Calculated properties

Compound; Symmetry; Functional; Result; experiment
GaAl6Sb7; R3; r²SCAN+rVV10; "density 4.42 g/cm^3; energy relative to competing phases 1 meV/atom; E_coh per atom 3.45 eV atom⁻¹"; -
V4ZnSb2; I4/mcm; r²SCAN+rVV10; net spin moment 0.00 μB per atom; -
(0001)-oriented Cu₅Sb₄Te₅ surface; No. 160; r2SCAN; specific surface energy 0.24 J/m^2; -
alpha-Al2O3; R-3c; r2SCAN; formation enthalpy -3.33 eV atom⁻¹; formation enthalpy -1675 kJ/mol (corundum)
HgVO₃; No. 62; r²SCAN+U; energy change from FM to the most stable non-FM ordering -8 meV per magnetic atom; -
NdTmO2Te; I4mm; r2SCAN; "density 7.95 g/cm^3; energy relative to competing phases 20 meV/atom"; -
Hf₃Zr₃Os₄Cd₃; No. 107; r2SCAN; formation enthalpy -0.47 eV atom⁻¹; -
PrGaO₃; No. 167; HSE06; volume per atom 11.6 Å3/atom; -